AM05 gives Se_Sb in Na3As-type trirubidium antimonide (sublattice concentration 1/6) a calculated energy separation between the highest filled and lowest empty states of 0.000 eV.